- ZrTiGeSi3 (No. 5), +3.6% uniaxial strain along [001]: PET-MAD-S 1.6 (machine-learned potential) volume 16 Å3/atom